According to PBEsol, tetragonal Tl₃Ag₂Te₆ (I4/mmm, tetragonal) (wavelength: 633, thickness: 10) has a b* of 3, a CIE 1976 a,b chroma of 9, a solar absorptance αs (flat surface) of 43 %, a luminous transmittance in daylight (10 nm film) of 54 %, a hyperbolic bandwidth of 0.97 eV and a polarization contrast in reflectance at 633 nm of 18 points.

According to the Wannier-Mott model (on r2SCAN's masses and permittivity), tetragonal CsCuZnS₂ (I-4m2, tetragonal) has an exciton Bohr radius (Wannier-Mott model) of 12.6 Å and a Wannier–Mott exciton Rydberg energy Ry* of 0.110 eV.

At the PBE level, Na2SbBr4 (I4/mmm) (wavelength: 633, thickness: 10) shows a b* of 51, a CIE 1976 a,b chroma of 57, a solar absorptance αs (flat surface) of 48 %, a luminous transmittance in daylight (10 nm film) of 97 %, a hyperbolic bandwidth of 1.96 eV and a polarization contrast in reflectance at 633 nm of 71 points.

At the HSE06 level, LuScN2 (P4/mmm) shows a cell volume per atom of 12.4 A^3/atom.

According to PBEsol, rock-salt YS has a ρel-ph (T = 300 K, lowest-resistivity direction) of 18.86 uOhm cm, a ratio of the largest to the smallest principal resistivity of 1.00 and a line resistivity at 8 nm linewidth and 300 K (square cross-section) of 27.4 uOhm cm.

At the rev-vdW-DF2 level, monoclinic LiBrO₃·H₂O (Cm, monoclinic) shows a cell volume per atom of 11.2 A^3/atom.

According to r2SCAN, for the best-conducting or the mean polarisation, Ca2Rh2Zn (C2/c) has a first plasmon energy Ep (best-conducting or mean polarisation) of 7.99 eV.

According to r2SCAN+rVV10, monoclinic MgTeO₄ (P2/c, monoclinic) has a heat of formation of -1.84 eV per atom.

At the r2SCAN+rVV10 level, (HF)3(NF3) (P1) shows a formation energy with respect to competing phases of 30 meV/atom.

According to r2SCAN, gamma′-Fe₃PdN has a ρ of 8.41 g/cm³, a formation energy with respect to competing phases of -34 meV/atom, a cohesive energy of 4.73 eV per atom and a N(EF) of 0.66 per eV per atom.

At the r2SCAN level, tetragonal ZrTcSb (I4/mmm, tetragonal) shows a bulk resistivity at room temperature of 51.2 uOhm cm.

According to PBEsol, Ca3Au5 (P-62m) (wavelength: 633, thickness: 10) has a b* of 11, a CIE 1976 a,b chroma of 13, a solar absorptance αs (flat surface) of 36 %, a luminous transmittance in daylight (10 nm film) of 41 %, a hyperbolic bandwidth of 0.00 eV and a polarization contrast in reflectance at 633 nm of 44 points.

At the r2SCAN level, KSCN (Pmn21) shows a high-frequency dielectric constant of 2.39, a lowest zone-center optical phonon frequency of 26 cm⁻¹, a wavenumber of the highest vibrational mode at the Brillouin zone center with TO–LO splitting of 2112 cm⁻¹ and an average frequency of the IR-active modes of 107 cm⁻¹.

According to PBEsol, orthorhombic Mo₂B (Cmcm, orthorhombic) has a heat of formation of -0.35 eV per atom. Measurements on Mo2B (tetragonal, I4/mcm) find a formation enthalpy of -106.8 kJ/mol.

According to r2SCAN, cubic Sr₃GeN (Pm-3m, cubic) has a ρ of 4.25 g/cm³, a formation energy with respect to competing phases of 53 meV/atom, a cohesive energy of 3.46 eV per atom and a N(EF) of 0.79 per eV per atom.

According to r2SCAN, 2H-LiTaS₂ has a low-frequency dielectric constant of 13.9.

At the r2SCAN level, tetragonal NaAgBr₂ (P4/mmm, tetragonal) shows a heat of formation of -1.12 eV per atom.

At the the Wannier-Mott model (on r2SCAN's masses and permittivity) level, CdZn3O4 (Pmn21) shows an exciton Bohr radius (Wannier-Mott model) of 23.8 Å and a Wannier–Mott exciton Rydberg energy Ry* of 0.061 eV.

According to r2SCAN, cubic RhTe₂ (Pa-3, cubic) has a heat of formation of -0.43 eV per atom.

At the r2SCAN+rVV10 level, tetragonal KTlGe (P4₂/mmc, tetragonal) shows a ρ of 5.33 g/cm³, a formation energy with respect to competing phases of 308 meV/atom, a cohesive energy of 2.33 eV per atom and a N(EF) of 0.45 per eV per atom.

At the r2SCAN level, Ac3InN (Pm-3m) shows a bulk resistivity at room temperature of 40.5 uOhm cm.

According to r2SCAN, of the electrons alone, orthorhombic RbAgHgS₂ (Cmme, orthorhombic) has a Δn of 0.231 and a RI of 2.300.

According to HSE06+D3, monoclinic Rb₂(NO₂)Cl (Cm, monoclinic) has a heat of formation of -1.39 eV per atom.

According to r2SCAN, CaPbS2 (R-3m) has a heat of formation of -1.55 eV per atom.